Q: What does LDA give for Cd substituting for Zn in Sr2ZnS3 in Pnma (1 in 8) (remark: doubtful: it includes the strain energy of another functional's geometry)?
A: The substitution energy is 0.60 eV.